Simulation summary

Crystal & Space group & Method & Electron affinity (EA) of a single layer [eV] & net magnetisation M of the isolated layer [μB per formula unit] & Geometric thickness of one layer (without vdW radii) [Å] & Layer-to-layer distance in the crystal [Å] & Closest atomic contact between neighboring layers [Å] \\
\hline
FeTa2F12 & P-1 & r2SCAN+U+rVV10 & 3.91 & 4 & 7.57 & 8.33 & 2.80 \\